β-silicon nitride in P6$_3$/m, complex formed by nitrogen-site oxygen and a vacancy on the nitrogen sublattice, on the N site with 3 Si neighbours at a mean 1.73 Å and the N site with 3 Si neighbours at a mean 1.74 Å, net spin 0 μB at charge 0 and 1 μB at charge -1, in a metastable form at charge 0 / DD-r2SCAN / acceptor ionization energy (0/1−) 3.73 eV / (0/1−) level's depth below the conduction band minimum 3.22 eV
cubic indium(III) phosphide in F-43m, complex formed by indium-site silicon and a vacancy on the indium sublattice, in its lowest form at each charge / DD-r2SCAN / (1−/2−) level relative to the valence band maximum 0.76 eV / pressure coefficient of the energy separation from the VBM up to the (-1/-2) level -23 meV/GPa / shift per unit pressure of the (-1/-2) trap depth measured from the conduction band edge, E$_C$ − E$_T$ 111 meV/GPa
BN in F-43m, Mg on B's site next to a vacancy of N, in its lowest form at each charge / DD-r2SCAN (remark: not checked against measurements) / (1+/0) level relative to the valence band maximum 1.45 eV / pressure coefficient of the energy separation from the VBM up to the (+1/0) level -12 meV/GPa / shift per unit pressure of the (+1/0) trap depth measured from the conduction band edge, E$_C$ − E$_T$ 15 meV/GPa
stibnite antimony sulfide, antimony-site erbium, on the 4c site with 5 S neighbours at a mean 2.70 Å / r2SCAN+rVV10 with HSE06 band edges (remark: a lower state may be missing; the carriers may be the host's own; 4f levels left out) / (2+/0) level relative to the valence band maximum 0.37 eV / (2+/0) level's depth below the conduction band minimum 1.45 eV / (0/2−) level relative to the valence band maximum 1.44 eV / (0/2−) level's depth below the conduction band minimum 0.38 eV
m-hafnia, interstitial tungsten, net spin 1 μB at charge +5 and 0 μB at charge +4 / HISS (remark: the spin is unsure; an unsure charge correction; this method missed its lab check) / (5+/4+) level relative to the valence band maximum 2.35 eV / (5+/4+) level's depth below the conduction band minimum 4.23 eV
4H-silicon carbide in P6$_3$mc, complex formed by silicon-site germanium and a vacancy on the carbon sublattice, on the hexagonal site of Si and the quasi-cubic site of C, net spin 0 μB at charge 0 and 1 μB at charge -1, in a metastable form at charge -1 / HISS (remark: this method missed its lab check) / acceptor ionization energy (0/1−) 3.05 eV / (0/1−) level's depth below the conduction band minimum 0.63 eV
MgZnSe$_2$ in P-4m2, magnesium-site iron, an ordered alloy / r2SCAN+rVV10 with HSE06 band edges (remark: less sure for a partly filled d or f shell; the host's gap may be too narrow; this method missed its lab check) / (1+/0) level relative to the valence band maximum 1.07 eV / donor ionization energy (1+/0) 1.87 eV
GaAl$_3$P$_4$ in P-43m, aluminum-site calcium, an ordered alloy / HSE06 (remark: not converged with the cell's size; not checked against measurements) / acceptor ionization energy (0/1−) 0.43 eV / (0/1−) level's depth below the conduction band minimum 1.88 eV
S_Se + V_Se (same atomic plane) in a free-standing 2H-WSe$_2$ ML / dielectric-dependent range-separated hybrid r2SCAN (remark: such values missed their lab check) / acceptor ionization energy (0/1−) 1.95 eV / (0/1−) level's depth below the conduction band minimum 0.63 eV / ε(0/-1) vs. vacuum -3.82 eV
cubic gallium(III) phosphide, phosphorus-site chlorine, net spin 1 μB at charge +1 and 0 μB at charge 0 / DD-r2SCAN (remark: one charge is never the lowest (negative U)) / (1+/0) level relative to the valence band maximum 1.50 eV / donor ionization energy (1+/0) 0.85 eV
silicon carbodiimide nitride (Si$_2$CN$_4$) in Aea2, carbon-site niobium / HSE06 (remark: less sure for a partly filled d or f shell; the carriers may be the host's own; a charge may not be stable; the host's gap may be too narrow; this method missed its lab check) / (1−/3−) level relative to the valence band maximum 4.47 eV / (1−/3−) level's depth below the conduction band minimum 1.31 eV
rhombohedral LaAlO3 in R-3c, Mg on Al's site next to N on O's site, in its lowest form at each charge / HSE06 (remark: not checked against measurements) / (3+/2+) level relative to the valence band maximum 1.24 eV
α-quartz SiO2 in P3221, C on Si's site next to Ge on Si's site, in its lowest form at each charge / HSE06 (remark: not checked against measurements) / (1+/0) level relative to the valence band maximum 0.91 eV / pressure coefficient of the energy separation from the VBM up to the (+1/0) level -108 meV/GPa / shift per unit pressure of the (+1/0) trap depth measured from the conduction band edge, E$_C$ − E$_T$ 213 meV/GPa
Mg3CdTe4 in P-43m, Mo on Cd's site, an ordered alloy / r2SCAN+rVV10 with HSE06 band edges (remark: spin-orbit coupling matters here, and is left out; less sure for a partly filled d or f shell; the host's gap may be too narrow) / (2+/1+) level relative to the valence band maximum 0.68 eV / (2+/1+) level's depth below the conduction band minimum 2.08 eV / (1+/1−) level relative to the valence band maximum 1.74 eV / (1+/1−) level's depth below the conduction band minimum 1.02 eV
diamond cubic silicon in Fd-3m, complex formed by indium at a substitutional site and interstitial nickel, in its lowest form at each charge / HSE06 / (1+/0) level relative to the valence band maximum 0.12 eV / pressure coefficient of the energy separation from the VBM up to the (+1/0) level 3 meV/GPa / shift per unit pressure of the (+1/0) trap depth measured from the conduction band edge, E$_C$ − E$_T$ -20 meV/GPa
zirconium orthosilicate (ZrSiO$_4$) in I4$_1$/amd, zirconium-site yttrium, net spin 2 μB at charge +1 and 1 μB at charge 0 / HISS (remark: this method missed its lab check) / (1+/0) level relative to the valence band maximum 0.56 eV / donor ionization energy (1+/0) 6.85 eV
hexagonal lanthana, complex formed by lanthanum-site zirconium and interstitial oxygen, in its lowest form at each charge / DD-r2SCAN (remark: not checked against measurements) / (1+/1−) level relative to the valence band maximum 2.31 eV / pressure coefficient of the energy separation from the VBM up to the (+1/-1) level 14 meV/GPa / shift per unit pressure of the (+1/-1) trap depth measured from the conduction band edge, E$_C$ − E$_T$ -11 meV/GPa
wurtzite beryllia, interstitial titanium / HSE06 (remark: a lower state may be missing; less sure for a partly filled d or f shell; the host's gap may be too narrow; the guest may have taken a host atom's site; this method missed its lab check) / (4+/3+) level relative to the valence band maximum 2.12 eV / (4+/3+) level's depth below the conduction band minimum 7.44 eV / (3+/2+) level relative to the valence band maximum 3.62 eV / (3+/2+) level's depth below the conduction band minimum 5.95 eV / (0/3−) level relative to the valence band maximum 7.99 eV / (0/3−) level's depth below the conduction band minimum 1.57 eV
rhombohedral BTO, barium-site ruthenium / DD-RSH-CAM (remark: less sure for a partly filled d or f shell) / (4+/2+) level relative to the valence band maximum 1.93 eV / (4+/2+) level's depth below the conduction band minimum 3.26 eV / (2+/1+) level relative to the valence band maximum 2.38 eV / (2+/1+) level's depth below the conduction band minimum 2.81 eV / (1+/0) level relative to the valence band maximum 3.20 eV / donor ionization energy (1+/0) 1.99 eV
HZO (HfZrO$_4$) in Pc, complex formed by hafnium-site magnesium and a vacancy on the oxygen sublattice, on the O site with 2 Hf + 2 Zr neighbours at a mean 2.19 Å, net spin 1 μB at charge -1 and 0 μB at charge -2, in a metastable form at charge -1 / DD-r2SCAN / (1−/2−) level relative to the valence band maximum 4.76 eV / (1−/2−) level's depth below the conduction band minimum 1.57 eV
rutile germania in P4$_2$/mnm, germanium-site cadmium, in its lowest form at each charge / HSE06 (remark: not checked against measurements) / (1−/2−) level relative to the valence band maximum 1.46 eV / pressure coefficient of the energy separation from the VBM up to the (-1/-2) level 16 meV/GPa / shift per unit pressure of the (-1/-2) trap depth measured from the conduction band edge, E$_C$ − E$_T$ 37 meV/GPa
wurtzite gallium(III) nitride in P6$_3$mc, complex formed by gallium-site aluminum and gallium-site lithium, net spin 3 μB at charge +1 and 2 μB at charge 0 / r2SCAN (remark: the same atoms are lower as another defect; the spin is unsure; one charge would lose its carrier to a band; this method missed its lab check) / (1+/0) level relative to the valence band maximum -0.15 eV / donor ionization energy (1+/0) 2.51 eV
interstitial Co inside the layer in free-standing monolayer InSe / r2SCAN+rVV10 + SOC (remark: such values missed their lab check) / acceptor ionization energy (0/1−) 1.92 eV / (0/1−) level's depth below the conduction band minimum 0.12 eV / ε(0/-1) vs. vacuum -4.32 eV
normal spinel magnesium aluminum oxide, magnesium-site iridium / HSE06 (remark: spin-orbit coupling matters here, and is left out; less sure for a partly filled d or f shell; the host's gap may be too narrow) / (3+/2+) level relative to the valence band maximum 1.18 eV / (3+/2+) level's depth below the conduction band minimum 6.00 eV / (2+/1+) level relative to the valence band maximum 2.04 eV / (2+/1+) level's depth below the conduction band minimum 5.14 eV / (1+/0) level relative to the valence band maximum 3.00 eV / donor ionization energy (1+/0) 4.18 eV
w-aluminum nitride, aluminum-site osmium, net spin 2 μB at charge +3 and 1 μB at charge +2 / HSE06 / (3+/2+) level relative to the valence band maximum 0.51 eV / (3+/2+) level's depth below the conduction band minimum 5.09 eV
Zn4SeS3 in P-43m, Si on S's site, an ordered alloy / G0W0@r2SCAN + r2SCAN relaxation energies (remark: a charge may not be stable; the host's gap may be too narrow; not converged with the cell's size; not checked against measurements) / (2+/1+) level relative to the valence band maximum 0.91 eV
magnesia (MgO) in Fm-3m, magnesium-site rhodium, in its lowest form at each charge / r2SCAN (remark: not checked against measurements) / acceptor ionization energy (0/1−) 3.67 eV / pressure coefficient of the energy separation from the VBM up to the (0/-1) level 32 meV/GPa / shift per unit pressure of the (0/-1) trap depth measured from the conduction band edge, E$_C$ − E$_T$ 30 meV/GPa
vanadium on Mo's site in free-standing monolayer MoSi2N4 / HSE06 (remark: depends on the cell's size; the carrier is lower when delocalised; such values missed their lab check) / (1+/0) level relative to the valence band maximum -0.29 eV / donor ionization energy (1+/0) 2.57 eV / ε(+1/0) vs. vacuum -6.08 eV
MgZn$_7$Se$_8$ in F-43m, interstitial tungsten, an ordered alloy / G0W0@r2SCAN + r2SCAN relaxation energies (remark: a lower state may be missing; spin-orbit coupling matters here, and is left out; less sure for a partly filled d or f shell; the host's gap may be too narrow; not converged with the cell's size; not checked against measurements) / (1+/0) level relative to the valence band maximum 2.54 eV
alpha-Al2O3 in R-3c, interstitial Mo, net spin 1 μB at charge -1 and 0 μB at charge -2 / r2SCAN (remark: one charge is never the lowest (negative U); this method missed its lab check) / (1−/2−) level relative to the valence band maximum 5.98 eV / (1−/2−) level's depth below the conduction band minimum 1.17 eV
Cl_Se + V_Se pair on opposite faces of a free-standing 2H-MoSe$_2$ monolayer / HSE06 (remark: such values missed their lab check) / (1+/0) level relative to the valence band maximum 0.57 eV / donor ionization energy (1+/0) 1.41 eV / ε(+1/0) vs. vacuum -5.16 eV / acceptor ionization energy (0/1−) 1.54 eV / (0/1−) level's depth below the conduction band minimum 0.44 eV / ε(0/-1) vs. vacuum -4.19 eV
a-SiO$_2$ (low density) containing one interstitial Rh atom, mean over cells' lowest sites / r2SCAN (remark: not checked against measurements; the glass is a bond-switching model) / (2+/1+) level relative to the valence band maximum 0.43 eV / (1+/0) level relative to the valence band maximum 3.33 eV / acceptor ionization energy (0/1−) 4.70 eV